First-principles data

Within HSE06, triclinic Ca2TiSnSi2O10 (P-1, triclinic) is found to have a calculated minimum direct band gap of 5.12 eV, a calculated fundamental gap including spin–orbit effects of 5.11 eV, a mass per unit volume of 4.04 g/cm³ and a decomposition energy ΔEd (compound minus competing phases) of 3 meV/atom. Within Kwant, on bands from HSE06 with spin-orbit coupling, rhombohedral Li3MgBiSe (R3m, rhombohedral) (donors: 10, acceptors: 10, bias: 0.3) is found to have a tunneling current density at 0.3 V reverse bias of 6 log₁₀ of A/cm², a zero-bias tunneling resistance of -5.3 log₁₀ of Ω cm² and a tunnel diode peak current density JP of 3.6 log₁₀ of A/cm².